Calculated properties

We ran r2SCAN+SOC on Au substituting for Pd (site 1 of 2) in MgPd2Cu (I4/mmm) (1 in 16) (remark: doubtful: it includes the strain energy of another functional's geometry) and found that its energy of substitution is 0.2 eV.

When iridium incorporated on the cadmium sublattice (Ir(Cd)) in zinc-blende CdS (F-43m) (substituted fraction x = 1/16) is calculated with SevenNet-0 (machine-learned potential), the energy of substitution is 2.1 eV.

We ran HSE06 on copper incorporated on the iridium sublattice (Cu(Ir)) in Ba6 Ir1 Pt2 (R-3) (substituted fraction x = 1/4) and found that its energy of substitution is 0.2 eV.

We ran r2SCAN+rVV10 on tungsten incorporated on the titanium sublattice (W(Ti)) in Heusler TiCo2Al (Fm-3m) (substituted fraction x = 1/8) and found that its energy of substitution is 1.2 eV.

When S substituting for P in InGaPSb (P3m1) (1 in 9) is calculated with optPBE-vdW (remark: doubtful), the energy of substitution is -0.3 eV.

We ran r²SCAN on calcium incorporated on the indium sublattice (Ca(In)) in rock-salt InSe (Fm-3m) (substituted fraction x = 1/16) and found that its energy of substitution is -3.1 eV.

We ran r2SCAN+SOC on lead incorporated on the aluminum sublattice (Pb(Al)) (site 3 of 3) in Al3 Au8 (R-3c) (substituted fraction x = 1/12) (remark: doubtful: it includes the strain energy of another functional's geometry) and found that its energy of substitution is 2.0 eV.

We ran HSE06 on bismuth incorporated on the germanium sublattice (Bi(Ge)) in orthorhombic MgGeN2 (Pna21) (substituted fraction x = 1/8) and found that its energy of substitution is 4.6 eV.

When zinc incorporated on the germanium sublattice (Zn(Ge)) in B2 Ge1 V5 (Fmmm) (substituted fraction x = 1/4) is calculated with GAM, the energy of substitution is 2.7 eV.

We ran r2SCAN+SOC on sulfur incorporated on the phosphorus sublattice (S(P)) (site 2 of 2) in Al7 As3 P4 (R3) (substituted fraction x = 1/12) and found that its energy of substitution is 0.4 eV.

When hafnium incorporated on the bismuth sublattice (Hf(Bi)) in B1 Bi1 O3 (P21/c) (substituted fraction x = 1/8) is calculated with r2SCAN+D3(BJ)-ATM, the energy of substitution is -4.9 eV.

When In substituting for Pd (site 1 of 4) in NbPd9Ag2 (P4/mmm) (1 in 18) is calculated with PBEsol, the energy of substitution is 0.5 eV.

We ran HSE06 on zinc incorporated on the palladium sublattice (Zn(Pd)) (site 2 of 7) in Pd13 Pt3 (Amm2) (substituted fraction x = 1/26) and found that its energy of substitution is -2.0 eV.

When chlorine incorporated on the tellurium sublattice (Cl(Te)) in Mo1 Se6 Te2 W3 (Cm) (substituted fraction x = 1/4) is calculated with HSE06 (remark: doubtful: it includes the strain energy of another functional's geometry), the energy of substitution is 0.3 eV.

When fluorine incorporated on the oxygen sublattice (F(O)) (next to 2 Ge) in Al1 Ge1 O5 Y1 (Pbam) (substituted fraction x = 1/20) is calculated with N12 (remark: doubtful: it includes the strain energy of another functional's geometry), the energy of substitution is 1.6 eV.

We ran PBEsol on Si substituting for Ga in Ru2GaB (P21/m) (1 in 8) and found that its energy of substitution is -0.5 eV.

We ran r²SCAN on germanium incorporated on the bismuth sublattice (Ge(Bi)) (11-fold site) in a sheet of Bi1 Cu1 (substituted fraction x = 1/16) (remark: doubtful) and found that its energy of substitution is 0.5 eV.

When palladium incorporated on the ruthenium sublattice (Pd(Ru)) (site 1 of 2) in Al4 Co1 Ni1 Ru2 (P4/mmm) (substituted fraction x = 1/8) is calculated with HSE06, the energy of substitution is -0.2 eV.

When Sr substituting for Ba in Ba2CdWO6 (I4/m) (1 in 6) is calculated with PBEsol, the energy of substitution is 0.3 eV.

When scandium incorporated on the niobium sublattice (Sc(Nb)) in Ge2 Nb1 Sb2 V1 (P4mm) (substituted fraction x = 1/4) is calculated with r2SCAN+SOC, the energy of substitution is -0.5 eV.

When phosphorus incorporated on the carbon sublattice (P(C)) in C1 Ge2 La2 Ru2 (C2/m) (substituted fraction x = 1/4) is calculated with HSE06, the energy of substitution is -1.4 eV.

When Sb substituting for Pt in A15 V3Pt (Pm-3n) (1 in 8) is calculated with HSE06, the energy of substitution is 0.8 eV.

We ran PET-MAD-S 1.6+D3(BJ) (machine-learned potential) on antimony incorporated on the selenium sublattice (Sb(Se)) (site 1 of 4) in In2 Se6 Zn3 (R3) (substituted fraction x = 1/18) and found that its energy of substitution is 2.2 eV.

When V substituting for Ti in TiMoSSe3 (P-6m2) (1 in 6) is calculated with PET-OMat-S (machine-learned potential) (remark: doubtful: it includes the strain energy of another functional's geometry), the energy of substitution is 0.9 eV.